Relaxed structures from a DFT study of interstitial O near the interface of amorphous HfO2 on amorphous In3GaZn2O8

They can include metastable forms and reference structures, such as a clean host or a free molecule. Learned potentials proposed many of the starting structures, and made any amorphous part.

A periodic cell (Ga10Hf40In30O161Zn20, charge +1, net moment 1 μB), relaxed in r2SCAN:
261
Lattice="11 0 0 0 11 0 0 0 26.6804" pbc="T T T"
O 7.916 0.977 0
O 4.346 5.769 0.331
In 1.697 9.27 0.252
O 5.025 0.09 0.513
Ga 0.839 4.105 0.737
O 3.449 8.283 0.715
O 10.5 5.408 0.909
In 9.641 1.861 0.961
Zn 4.975 1.957 1.066
O 0.402 7.797 1.126
O 6.997 5.359 1.417
Zn 6.902 7.443 1.431
O 7.418 9.662 1.448
O 8.855 7.368 1.611
In 9.587 9.425 1.793
O 0.562 2.643 1.921
In 4.817 9.54 1.889
O 0.661 10.238 1.895
Zn 7.171 0.522 2.006
In 1.847 0.977 1.961
O 1.941 5.078 1.973
In 3.653 6.55 2.107
In 8.87 5.279 2.329
O 3.514 2.212 2.405
Zn 5.891 4.184 2.414
Ga 0.724 6.468 2.403
O 9.176 0.448 2.508
O 6.39 2.348 2.456
O 9.118 3.218 2.776
O 5.376 7.677 2.781
O 3.097 10.445 2.917
Zn 2.995 3.854 3.292
O 2.1 7.36 3.3
O 5.753 10.829 3.378
O 4.585 5.064 3.466
O 10.508 5.896 3.661
In 1.517 9.272 3.69
Zn 4.196 0.919 3.786
Zn 7.692 2.409 3.909
O 10.245 9.116 3.895
In 10.968 3.422 3.993
O 7.889 5.668 4.243
O 0.664 1.304 4.263
In 9.919 0.148 4.521
In 5.765 6.596 4.668
In 9.247 7.389 4.652
O 1.842 3.95 4.808
O 7.282 8.125 4.931
O 7.944 0.673 5.01
In 6.548 9.976 5.059
O 3.524 1.388 5.478
O 7.012 3.142 5.618
O 9.756 3.637 5.665
O 3.839 6.917 5.672
O 1.879 9.343 5.74
Ga 8.082 4.685 5.848
In 1.557 1.193 6.206
In 2.618 5.269 6.227
O 4.784 9.732 6.256
O 6.316 5.533 6.378
O 10.693 0.054 6.508
O 10.072 7.759 6.515
Ga 3.372 8.487 6.499
Zn 5.493 3.621 6.849
Ga 4.266 0.417 6.867
In 7.645 1.567 6.907
O 8.605 9.722 6.915
Zn 0.347 9.156 6.951
O 7.374 10.222 7.21
O 5.639 1.488 7.407
O 3.824 4.205 7.502
O 8.798 5.305 7.471
O 1.04 5.509 7.501
In 10.585 3.985 7.674
O 2.759 0.296 7.879
O 0.866 2.256 7.918
Ga 9.173 7.051 7.932
O 9.092 2.284 8.102
Zn 6.409 6.063 8.199
O 2.868 8.102 8.235
In 10.379 0.572 8.572
O 7.567 7.58 8.747
O 6.357 4.035 8.777
O 0.5 9.738 8.836
Zn 1.493 6.721 8.978
Zn 2.157 1.936 9.348
O 10.425 7.003 9.289
In 7.043 9.637 9.3
Zn 5.444 1.272 9.443
In 2.644 9.777 9.513
In 4.335 4.441 9.559
O 5.009 10.331 9.63
O 7.313 1.095 9.704
In 8.026 3.335 9.77
O 10.051 4.214 9.792
O 5.319 6.395 9.848
O 9.072 10.01 9.77
O 4.021 2.417 9.874
O 2.68 5.642 10.229
Ga 10.531 8.773 10.258
O 10.473 1.193 10.521
O 2.332 0.439 10.718
O 1.35 8.01 10.684
Ga 9.814 5.887 10.774
In 7.023 7.004 11.085
In 3.791 7.174 11.124
O 1.679 2.953 11.171
O 8.025 5.212 11.172
In 8.595 0.558 11.291
O 9.168 7.633 11.338
O 6.621 9.023 11.297
In 10.632 3.024 11.599
O 3.53 9.132 11.613
Ga 5.131 10.104 11.637
O 8.506 2.667 11.762
Zn 0.807 0.371 11.873
In 3.572 1.911 11.93
O 4.074 4.058 12.08
In 2.047 4.78 12.104
O 10.826 9.678 12.068
O 5.438 0.881 12.238
O 10.885 5.221 12.166
O 5.395 6.735 12.569
In 1.37 8.336 12.778
Zn 8.063 4.176 12.921
O 10.81 1.494 13.149
In 9.15 8.777 13.109
O 8.094 10.681 13.066
O 2.599 6.578 13.18
Ga 4.984 5.072 13.279
O 2.588 0.967 13.543
O 5.204 9.849 13.694
O 6.405 4.071 13.806
O 1.233 3.909 13.946
O 10.731 7.489 13.862
O 7.733 7.654 14.043
Zn 5.886 8.04 14.004
Hf 6.362 0.426 14.24
O 9.219 4.57 14.409
Hf 10.989 5.578 14.379
Zn 3.373 10.362 14.35
Zn 9.777 0.699 14.686
Hf 1.18 2.016 14.697
O 2.248 8.756 14.676
O 4.313 5.281 15.007
O 5.195 1.927 15.098
O 8.074 0.453 15.41
Hf 3.146 6.986 15.356
O 0.481 10.927 15.372
Zn 8.291 6.709 15.573
O 10.437 2.412 15.671
O 4.906 7.968 15.681
Hf 5.819 3.896 15.785
O 1.495 5.903 15.834
O 2.462 2.374 16.224
O 10.005 5.952 16.248
O 5.851 10.761 16.182
O 3.109 10.72 16.292
O 7.484 2.811 16.39
Hf 9.263 3.859 16.434
O 6.941 5.46 16.383
Hf 1.36 9.732 16.676
Hf 4.337 1.201 16.856
O 7.651 7.954 17.039
Hf 5.82 8.939 17.209
Hf 7.793 0.929 17.336
O 2.509 7.828 17.288
O 4.649 3.411 17.352
O 10.804 8.292 17.372
O 0.143 4.116 17.591
Hf 0.649 6.419 17.655
O 9.487 10.695 17.662
Hf 2.028 3.322 17.909
O 8.632 4.66 18.214
O 5.945 1.281 18.32
O 9.245 2.091 18.252
Hf 9.046 8.818 18.333
Hf 7.078 6.026 18.35
O 5.312 7.396 18.435
O 4.494 9.915 18.525
O 7.23 10.034 18.526
O 1.29 10.674 18.474
O 3.361 1.881 18.674
O 2.189 5.19 18.717
O 0.897 2.145 19.126
Hf 10.488 0.574 19.233
Hf 5.237 3.005 19.443
Hf 10.055 3.69 19.435
O 5.985 4.82 19.35
Hf 3.6 8.159 19.36
O 10.682 5.883 19.503
O 8.346 7.2 19.489
O 1.487 7.73 19.74
O 10.012 9.493 20
Hf 5.907 10.715 20.04
Hf 2.503 0.678 20.089
O 6.826 2.44 20.508
Hf 1.531 5.79 20.637
O 3.625 6.591 20.65
O 4.519 1.052 20.727
O 9.825 1.955 20.712
O 8.719 4.513 20.736
O 2.723 9.713 20.732
O 5.094 9.056 20.917
O 0.639 0.192 21.007
O 0.492 4.004 21.038
O 4.279 3.702 21.134
Hf 9.298 6.361 21.134
Hf 0.705 9.083 21.188
O 7.346 10.682 21.386
O 2.3 1.934 21.714
O 0.101 6.994 21.885
Hf 7.492 3.487 21.99
Hf 0.321 2.156 22.077
O 8.032 7.627 22.091
Hf 4.399 5.505 22.204
O 6.413 5.209 22.382
O 2.262 5.65 22.535
Hf 4.147 2.164 22.645
Hf 3.905 9.151 22.583
Hf 8.207 9.54 22.661
O 1.959 8.579 22.823
O 10.217 9.42 22.797
O 4.202 0.049 23.111
O 8.862 5.38 23.087
O 6.188 2.372 23.263
O 8.887 2.619 23.29
O 4.788 7.38 23.273
O 4.034 4.07 23.62
O 0.603 0.685 23.725
O 0.433 3.264 23.811
Hf 7.265 6.59 23.792
Hf 1.346 6.879 23.816
O 7.265 8.65 24.262
O 8.602 10.926 24.273
Hf 9.726 4.215 24.542
O 3.206 1.851 24.552
Hf 7.511 1.728 24.687
Hf 10.507 10.264 24.685
O 6.133 0.196 24.934
O 10.93 5.921 24.906
O 3.736 9.219 24.855
O 5.756 5.816 24.994
O 2.797 6.315 25.055
O 0.578 8.514 25.234
Hf 4.119 0.14 25.252
Hf 1.171 1.911 25.264
O 8.054 3.519 25.514
O 8.398 6.285 25.5
Hf 3.855 4.344 25.586
Hf 4.479 7.397 25.57
Hf 7.295 9.875 26.038
O 10.826 0.591 26.202
O 10.61 3.145 26.199
O 9.295 9.157 26.215
O 5.302 3.182 26.326
O 2.179 3.516 26.291
Zn 6.771 4.721 26.296
Hf 10.033 7.124 26.353
O 2.364 0.323 26.501
O 6.009 8.331 26.564

A periodic cell (Ga10Hf40In30O161Zn20, charge +2), relaxed in HSE06:
261
Lattice="11 0 0 0 11 0 0 0 26.6804" pbc="T T T"
In 1.693 9.215 0.237
O 4.314 5.759 0.343
O 4.977 0.086 0.518
O 3.44 8.262 0.719
Ga 0.848 4.032 0.814
In 9.655 1.821 0.931
Zn 4.993 1.946 1.043
O 10.55 5.391 0.956
O 0.383 7.8 1.139
O 7.011 5.332 1.43
Zn 6.903 7.418 1.419
O 7.459 9.632 1.424
O 8.86 7.334 1.583
In 1.944 0.935 1.786
In 9.603 9.389 1.761
In 4.818 9.503 1.858
O 0.679 10.244 1.891
Zn 7.178 0.485 1.998
O 0.585 2.545 2.008
O 1.925 5.012 2.073
In 3.648 6.526 2.121
In 8.876 5.28 2.347
O 3.51 2.202 2.39
Zn 5.856 4.175 2.379
Ga 0.71 6.443 2.397
O 9.2 0.426 2.452
O 6.368 2.327 2.454
O 9.132 3.222 2.796
O 5.373 7.646 2.783
O 3.101 10.447 2.889
Zn 2.991 3.815 3.342
O 2.09 7.361 3.265
O 5.768 10.741 3.345
O 4.567 5.043 3.476
In 1.518 9.276 3.645
Zn 4.255 0.896 3.713
O 10.511 5.901 3.681
Zn 7.654 2.44 3.89
O 10.22 9.124 3.88
In 10.914 3.405 4.041
O 7.899 5.695 4.258
In 9.853 0.132 4.438
O 0.451 1.362 4.693
In 5.788 6.587 4.657
In 9.272 7.394 4.688
O 7.891 0.681 4.907
O 1.868 3.78 4.969
O 7.298 8.122 4.967
In 6.558 9.966 5.066
O 3.731 1.47 5.428
O 7.057 3.147 5.626
O 9.771 3.766 5.712
O 3.837 6.918 5.668
O 1.84 9.324 5.676
Ga 8.065 4.715 5.865
In 1.855 1.819 6.181
O 4.783 9.754 6.237
In 2.644 5.307 6.283
O 6.271 5.514 6.368
Ga 3.369 8.526 6.409
O 10.154 7.714 6.528
O 9.712 10.799 6.686
Ga 4.315 0.441 6.868
In 7.711 1.551 6.858
Zn 5.513 3.584 6.873
O 8.765 9.77 6.856
Zn 0.596 8.896 7.093
O 7.504 10.345 7.176
O 5.705 1.491 7.412
O 3.785 4.117 7.491
O 8.728 5.358 7.506
O 1.061 5.492 7.537
In 10.53 4.042 7.716
O 2.774 0.453 7.814
O 0.798 2.259 7.915
Ga 9.172 7.093 7.932
O 9.08 2.321 8.119
O 2.67 8.204 8.099
Zn 6.462 6.063 8.19
In 10.381 0.626 8.637
O 7.562 7.652 8.697
O 6.349 4.046 8.793
O 0.507 9.832 8.791
Zn 1.471 6.71 9.045
O 10.41 7.035 9.293
In 7.069 9.713 9.252
Zn 5.459 1.309 9.438
Zn 2.161 1.953 9.362
In 4.341 4.461 9.55
In 2.671 9.832 9.478
O 5.014 10.362 9.55
O 7.321 1.101 9.756
In 8.018 3.342 9.78
O 10.033 4.244 9.803
O 5.314 6.412 9.822
O 9.096 10.041 9.77
O 4.03 2.452 9.888
O 2.706 5.673 10.236
Ga 10.525 8.815 10.268
O 10.47 1.219 10.566
O 2.327 0.455 10.699
O 1.314 8.062 10.66
Ga 9.794 5.912 10.787
In 7.019 7.044 11.039
O 1.669 2.977 11.158
O 8.009 5.253 11.164
In 3.831 7.162 11.175
O 6.614 9.052 11.222
In 8.597 0.587 11.323
O 9.155 7.661 11.332
O 3.554 9.136 11.495
In 10.632 3.049 11.625
Ga 5.136 10.121 11.592
O 8.514 2.704 11.758
Zn 0.824 0.389 11.908
In 3.576 1.933 11.927
O 4.062 4.075 12.092
In 2.049 4.786 12.102
O 10.828 9.693 12.087
O 5.415 0.883 12.217
O 10.888 5.235 12.154
O 5.436 6.735 12.564
In 1.342 8.313 12.761
Zn 8.04 4.203 12.918
O 2.632 6.601 13.12
In 9.15 8.786 13.106
O 8.075 10.675 13.054
O 10.802 1.52 13.165
Ga 4.981 5.084 13.288
O 2.57 0.978 13.509
O 5.187 9.855 13.659
O 6.389 4.069 13.806
O 10.723 7.479 13.838
O 1.23 3.922 13.927
Zn 5.893 8.059 14
O 7.745 7.718 14.084
Hf 6.358 0.416 14.235
Zn 3.36 10.372 14.341
O 9.207 4.577 14.407
Hf 10.974 5.572 14.373
O 2.243 8.756 14.635
Zn 9.787 0.727 14.728
Hf 1.182 2.026 14.697
O 4.316 5.303 15.009
O 5.201 1.92 15.095
O 8.066 0.464 15.402
Hf 3.142 7.009 15.358
O 0.496 10.95 15.384
Zn 8.285 6.722 15.584
O 10.451 2.442 15.672
O 4.903 7.98 15.675
Hf 5.821 3.896 15.786
O 1.488 5.915 15.806
O 2.466 2.38 16.222
O 10.007 5.95 16.242
O 5.851 10.756 16.175
O 3.11 10.72 16.284
O 7.481 2.811 16.395
Hf 9.253 3.868 16.439
O 6.954 5.449 16.389
Hf 1.364 9.737 16.683
Hf 4.338 1.206 16.851
O 7.643 7.942 17.067
Hf 5.816 8.936 17.212
Hf 7.787 0.928 17.332
O 4.661 3.391 17.347
O 2.489 7.833 17.256
O 10.798 8.29 17.378
O 0.141 4.122 17.593
Hf 0.645 6.413 17.636
O 9.474 10.692 17.669
Hf 2.019 3.318 17.908
O 9.248 2.089 18.246
O 8.64 4.665 18.218
O 5.941 1.27 18.322
Hf 9.045 8.815 18.343
Hf 7.08 6.024 18.357
O 5.309 7.391 18.432
O 4.496 9.902 18.53
O 7.223 10.031 18.525
O 1.288 10.678 18.474
O 3.36 1.887 18.675
O 2.183 5.187 18.704
O 0.895 2.144 19.126
Hf 10.486 0.574 19.23
O 5.989 4.804 19.341
Hf 5.241 2.993 19.443
Hf 10.056 3.687 19.432
Hf 3.625 8.152 19.392
O 10.691 5.885 19.504
O 8.35 7.195 19.501
O 1.511 7.729 19.749
O 10.021 9.496 19.998
Hf 5.897 10.702 20.036
Hf 2.499 0.679 20.086
O 6.82 2.42 20.517
Hf 1.535 5.788 20.626
O 4.513 1.038 20.725
O 9.828 1.952 20.707
O 8.717 4.502 20.737
O 3.629 6.565 20.654
O 2.718 9.718 20.745
O 5.071 9.029 20.908
O 0.64 0.196 21
O 0.489 4.001 21.034
O 4.3 3.685 21.148
Hf 9.308 6.344 21.128
Hf 0.71 9.08 21.183
O 7.32 10.632 21.396
O 2.304 1.93 21.716
O 0.11 6.983 21.883
Hf 7.492 3.472 21.989
Hf 0.324 2.154 22.062
O 8.045 7.597 22.105
Hf 4.394 5.487 22.216
O 6.413 5.192 22.401
O 2.263 5.631 22.529
Hf 4.152 2.154 22.642
Hf 3.898 9.135 22.587
Hf 8.206 9.511 22.664
O 1.959 8.561 22.822
O 10.219 9.405 22.794
O 4.207 0.034 23.112
O 8.867 5.349 23.089
O 6.193 2.354 23.274
O 8.878 2.608 23.299
O 4.781 7.363 23.275
O 4.033 4.053 23.633
O 0.6 0.675 23.71
O 0.417 3.247 23.822
Hf 7.276 6.557 23.791
Hf 1.346 6.857 23.801
O 7.283 8.611 24.273
O 8.607 10.892 24.276
O 3.207 1.834 24.561
Hf 9.713 4.209 24.558
Hf 7.521 1.702 24.679
Hf 10.523 10.245 24.668
O 3.744 9.196 24.845
O 6.143 0.168 24.948
O 10.941 5.901 24.912
O 5.766 5.819 25.017
O 2.802 6.292 25.049
Hf 4.13 0.115 25.232
Hf 1.166 1.912 25.233
O 0.589 8.492 25.232
O 8.066 3.476 25.534
O 8.426 6.216 25.5
Hf 3.829 4.335 25.596
Hf 4.479 7.379 25.566
Hf 7.322 9.846 26.025
O 10.834 0.588 26.179
O 10.627 3.136 26.243
O 9.321 9.123 26.199
O 5.293 3.212 26.349
O 2.186 3.463 26.347
Zn 6.782 4.697 26.297
Hf 10.041 7.091 26.354
O 2.35 0.254 26.45
O 5.99 8.34 26.58
O 7.923 0.95 26.675

A periodic cell (Ga10Hf40In30O161Zn20, charge +1, net moment 1 μB), relaxed in HSE06:
261
Lattice="11 0 0 0 11 0 0 0 26.6804" pbc="T T T"
O 4.34 5.816 0.326
In 1.692 9.261 0.25
O 5.005 0.113 0.529
Ga 0.831 4.099 0.744
O 3.455 8.315 0.708
O 10.498 5.407 0.911
In 9.657 1.851 0.964
Zn 4.964 1.97 1.094
O 0.415 7.791 1.111
O 7.026 5.373 1.416
Zn 6.903 7.455 1.429
O 7.432 9.676 1.435
O 8.863 7.387 1.588
In 9.582 9.438 1.792
In 1.864 0.964 1.908
O 0.579 2.619 1.916
In 4.802 9.559 1.889
O 0.655 10.236 1.887
Zn 7.165 0.529 1.991
O 1.941 5.093 1.953
In 3.658 6.576 2.1
In 8.887 5.293 2.339
O 3.499 2.206 2.425
Zn 5.907 4.2 2.392
Ga 0.729 6.474 2.397
O 9.174 0.459 2.515
O 6.407 2.36 2.46
O 9.15 3.234 2.781
O 5.369 7.701 2.776
O 3.074 10.447 2.906
Zn 2.996 3.88 3.265
O 2.105 7.383 3.27
O 4.595 5.087 3.437
O 5.731 10.833 3.379
O 10.496 5.956 3.647
In 1.503 9.276 3.677
Zn 4.154 0.907 3.805
Zn 7.713 2.41 3.902
O 10.233 9.13 3.889
In 10.982 3.386 4.008
O 7.899 5.682 4.243
O 0.628 1.308 4.315
In 9.905 0.142 4.531
In 5.756 6.6 4.665
In 9.238 7.406 4.651
O 1.835 4.009 4.767
O 7.268 8.136 4.906
O 7.934 0.651 5.022
In 6.526 9.974 5.044
O 3.483 1.344 5.507
O 7.03 3.142 5.613
O 9.771 3.655 5.658
O 3.824 6.91 5.672
O 1.865 9.343 5.722
Ga 8.094 4.687 5.835
In 1.535 1.104 6.236
In 2.604 5.26 6.229
O 4.775 9.724 6.245
O 6.321 5.537 6.358
O 10.667 0.014 6.52
O 10.067 7.726 6.509
Ga 3.356 8.485 6.487
Zn 5.508 3.633 6.849
Ga 4.263 0.398 6.888
In 7.633 1.571 6.896
O 8.534 9.684 6.923
Zn 0.332 9.131 6.95
O 7.356 10.207 7.233
O 5.638 1.482 7.393
O 3.836 4.227 7.49
O 8.796 5.275 7.47
O 1.043 5.46 7.517
In 10.582 3.949 7.669
O 2.764 0.245 7.904
O 0.861 2.213 7.917
Ga 9.188 7.009 7.926
O 9.097 2.253 8.069
Zn 6.42 6.031 8.197
O 2.828 8.105 8.214
In 10.359 0.561 8.575
O 7.578 7.54 8.734
O 6.358 4.035 8.779
O 0.458 9.723 8.845
Zn 1.493 6.693 8.986
O 10.421 6.98 9.295
In 7.043 9.545 9.306
Zn 5.461 1.268 9.44
Zn 2.158 1.904 9.352
In 4.327 4.429 9.54
In 2.593 9.734 9.532
O 5.093 10.331 9.621
O 7.328 1.221 9.74
In 8.028 3.323 9.772
O 10.035 4.187 9.782
O 9.029 10.011 9.775
O 4.021 2.413 9.873
O 5.313 6.37 9.858
O 2.691 5.628 10.241
Ga 10.503 8.758 10.261
O 10.453 1.167 10.522
O 2.328 0.408 10.723
O 1.333 8.012 10.686
Ga 9.806 5.86 10.771
In 7.004 6.952 11.096
O 1.671 2.932 11.164
O 8.026 5.192 11.177
In 3.803 7.135 11.156
In 8.567 0.571 11.287
O 9.152 7.611 11.325
O 6.612 8.96 11.302
O 3.559 9.104 11.537
In 10.636 2.998 11.591
Ga 5.146 10.082 11.617
O 8.539 2.669 11.783
Zn 0.787 0.347 11.865
In 3.57 1.889 11.919
O 4.053 4.025 12.104
In 2.043 4.75 12.098
O 10.807 9.649 12.069
O 5.427 0.855 12.23
O 10.887 5.194 12.151
O 5.396 6.693 12.584
In 1.331 8.287 12.773
Zn 8.052 4.148 12.936
O 8.07 10.663 13.038
In 9.124 8.761 13.081
O 10.829 1.48 13.154
O 2.603 6.56 13.15
Ga 4.961 5.039 13.297
O 2.608 0.971 13.542
O 5.197 9.835 13.684
O 6.391 4.054 13.815
O 10.705 7.457 13.839
O 1.236 3.898 13.935
Zn 5.881 8.027 13.999
O 7.735 7.675 14.067
Hf 6.362 0.406 14.231
Zn 3.364 10.349 14.345
O 9.212 4.561 14.418
Hf 10.98 5.551 14.366
O 2.241 8.74 14.637
Zn 9.796 0.708 14.711
Hf 1.196 2.003 14.689
O 4.311 5.273 15.023
O 5.211 1.91 15.108
O 8.075 0.458 15.393
Hf 3.136 6.984 15.351
O 0.501 10.93 15.388
Zn 8.293 6.705 15.58
O 10.457 2.421 15.666
O 4.898 7.959 15.681
Hf 5.826 3.886 15.795
O 1.489 5.891 15.809
O 2.469 2.36 16.229
O 10.014 5.939 16.241
O 5.866 10.751 16.184
O 3.12 10.701 16.292
O 7.49 2.805 16.4
Hf 9.269 3.85 16.441
O 6.948 5.448 16.391
Hf 1.371 9.725 16.69
Hf 4.341 1.194 16.856
O 7.65 7.939 17.058
O 2.477 7.818 17.249
Hf 5.819 8.926 17.207
Hf 7.791 0.919 17.325
O 4.657 3.385 17.352
O 10.797 8.285 17.381
O 0.147 4.112 17.595
Hf 0.647 6.407 17.631
O 9.476 10.692 17.67
Hf 2.029 3.315 17.906
O 9.255 2.087 18.243
O 8.647 4.664 18.214
O 5.949 1.268 18.328
Hf 9.046 8.814 18.344
Hf 7.088 6.02 18.354
O 5.318 7.393 18.441
O 4.502 9.9 18.526
O 7.226 10.024 18.524
O 1.289 10.674 18.478
O 3.365 1.883 18.678
O 2.185 5.185 18.704
O 0.905 2.143 19.127
Hf 10.491 0.576 19.23
O 5.99 4.803 19.33
Hf 10.062 3.689 19.434
Hf 3.638 8.157 19.409
Hf 5.243 2.993 19.451
O 10.698 5.892 19.502
O 8.353 7.196 19.498
O 1.527 7.739 19.759
O 10.022 9.499 19.999
Hf 5.899 10.706 20.03
Hf 2.5 0.688 20.094
O 6.827 2.439 20.521
Hf 1.542 5.795 20.627
O 4.519 1.046 20.726
O 9.836 1.959 20.705
O 8.722 4.512 20.731
O 3.639 6.559 20.65
O 2.724 9.732 20.751
O 5.071 9.036 20.909
O 0.641 0.202 21.003
O 0.494 4.009 21.031
Hf 9.312 6.354 21.131
O 4.305 3.697 21.154
Hf 0.714 9.09 21.188
O 7.327 10.646 21.381
O 2.307 1.939 21.719
O 0.114 6.998 21.88
Hf 7.492 3.496 21.994
Hf 0.326 2.165 22.072
O 8.056 7.62 22.098
Hf 4.397 5.503 22.228
O 6.416 5.219 22.389
O 2.263 5.652 22.531
Hf 3.9 9.164 22.599
Hf 4.156 2.164 22.652
Hf 8.217 9.533 22.657
O 1.963 8.582 22.825
O 10.227 9.424 22.797
O 4.221 0.058 23.121
O 8.866 5.369 23.076
O 6.197 2.375 23.273
O 8.885 2.626 23.29
O 4.781 7.392 23.271
O 4.037 4.065 23.638
O 0.6 0.696 23.719
O 0.421 3.267 23.812
Hf 7.279 6.587 23.789
Hf 1.347 6.881 23.809
O 7.283 8.646 24.257
O 8.607 10.918 24.267
O 3.204 1.842 24.559
Hf 9.718 4.229 24.552
Hf 7.529 1.725 24.68
Hf 10.519 10.268 24.68
O 3.743 9.231 24.845
O 10.938 5.928 24.907
O 6.143 0.204 24.956
O 5.761 5.836 24.994
O 2.808 6.327 25.043
O 0.589 8.524 25.231
Hf 4.127 0.145 25.26
Hf 1.167 1.925 25.251
O 8.041 3.519 25.5
O 8.422 6.262 25.482
Hf 3.838 4.38 25.598
Hf 4.489 7.418 25.566
Hf 7.319 9.876 26.028
O 10.834 0.601 26.189
O 10.601 3.146 26.206
O 9.314 9.162 26.209
O 2.167 3.526 26.283
Zn 6.771 4.729 26.296
O 5.266 3.245 26.395
Hf 10.038 7.127 26.36
O 2.36 0.308 26.498
O 6.02 8.351 26.553
O 7.942 0.983 26.672
